CuAu-I GaAlAs₂, In at the Al position (In_Al), ordered alloy by HSE06 -> nearest-neighbour In–As distance, charge state 0 2.58 Å, off-center displacement of In (charge state 0) 0.01 Å